According to rev-vdW-DF2, atomic B on the Si-terminated tetragonal MoSi2(112) surface (boron in the energetically favored site, area density 1.2 nm⁻²) has a wavenumber ν̃ of the lowest of three localised boron vibrations in a static lattice of 345 1/cm, a median of the three boron vibration frequencies in the rigid-lattice approximation of 395 1/cm and a largest of the three boron vibration frequencies in the rigid-lattice approximation of 647 1/cm. At the rev-vdW-DF2 level, the atomic B adsorbate on the NiAl (110) facet terminated by both Al and Ni (boron in the energetically favored site, area density 1.4 nm⁻²) shows a wavenumber ν̃ of the lowest of three localised boron vibrations in a static lattice of 354 1/cm, a median of the three boron vibration frequencies in the rigid-lattice approximation of 556 1/cm and a largest of the three boron vibration frequencies in the rigid-lattice approximation of 719 1/cm. According to rev-vdW-DF2, atomic B on the Ru/Si-terminated CsCl-type RuSi(110) surface (1.4 B atoms/nm², most stable site) has a wavenumber ν̃ of the lowest of three localised boron vibrations in a static lattice of 247 1/cm, a median of the three boron vibration frequencies in the rigid-lattice approximation of 547 1/cm and a largest of the three boron vibration frequencies in the rigid-lattice approximation of 836 1/cm. At the rev-vdW-DF2 level, atomic B on the Si-terminated C54-TiSi2(111) surface (axes a < b < c, 1.5 B atoms/nm², most stable site) (remark: the clean surface is partly reconstructed) shows a wavenumber ν̃ of the lowest of three localised boron vibrations in a static lattice of 360 1/cm, a median of the three boron vibration frequencies in the rigid-lattice approximation of 567 1/cm and a largest of the three boron vibration frequencies in the rigid-lattice approximation of 752 1/cm. According to rev-vdW-DF2, the transition state for diffusion of B into the ferromagnetic Co(0001) surface (2.1 B atoms/nm², between its most stable site on the surface and that up to 2.15 Å deep) has a frozen-host vibration frequency of the boron atom for the softer of its two modes transverse to the path of 697 1/cm and a frequency ν of the stiffer of the two B vibrations perpendicular to the diffusion path, host held fixed of 701 1/cm. At the rev-vdW-DF2 level, the transition state for diffusion of B into the Al-terminated Al3Ta(110) surface (1.4 B atoms/nm², between its most stable site on the surface and that up to 2.15 Å deep) (remark: the saddle leads to a state with a displaced host atom) shows a frozen-host vibration frequency of the boron atom for the softer of its two modes transverse to the path of 470 1/cm and a frequency ν of the stiffer of the two B vibrations perpendicular to the diffusion path, host held fixed of 552 1/cm.